compound	symmetry	method	remark	enthalpy of mixing ΔH_mix from the Cm end members NaLi3Be2S4 and NaLi3Be2Te4 [meV atom⁻¹]
Be2Li3NaTeS3	No. 8	HISS	doubtful: the cell and its end members may not have kept one structure	15.06